First-principles data

Q: What does LAK on r2SCAN geometries give for InGaZnO₄ (R3m) containing 1.4×10²¹ cm⁻³ of Re_Zn defects (11.1% of Zn sites) (crystal whose Ga and Zn sit in distinct layers, charge-neutral dopants in a periodic supercell, lattice of the undoped host from r2SCAN, local symmetry 1, spin-orbit omitted) (remark: not checked against measurements; another form is close in energy, and other methods may prefer it)?
A: The calculated mean energy of the third-lowest majority-spin impurity band in the gap (above the valence band edge) is 1.86 eV, the calculated bottom of the third-lowest majority-spin impurity band in the gap (above the valence band edge) is 1.66 eV, the calculated top of the third-lowest majority-spin impurity band in the gap (above the valence band edge) is 1.89 eV, the filling of the third-lowest majority-spin impurity band in the gap is 100 %, the share on Re of the third-lowest majority-spin impurity band in the gap is 54 % and the share on Re's neighbors of the third-lowest majority-spin impurity band in the gap is 26 %.

Task: estimate the TASK on r2SCAN geometries result for V-doped 4H-SiC (P6₃mc, 1.56% of Si sites substituted, 7.6×10²⁰ cm⁻³) (neutral impurity under periodic boundary conditions, cubic-like (k) site surrounded by 4 C, site-symmetry group m (Cs), cell held at the undoped r2SCAN lattice, without spin-orbit coupling) (remark: not checked against measurements; another form is close in energy, and other methods may prefer it).
Answer: calculated mean energy of the third-lowest majority-spin impurity band in the gap (above the valence band edge) 2.86 eV, calculated bottom of the third-lowest majority-spin impurity band in the gap (above the valence band edge) 2.73 eV, calculated top of the third-lowest majority-spin impurity band in the gap (above the valence band edge) 2.96 eV, filling of the third-lowest majority-spin impurity band in the gap 0.0 %, share on V of the third-lowest majority-spin impurity band in the gap 58 % and share on V's neighbors of the third-lowest majority-spin impurity band in the gap 11 %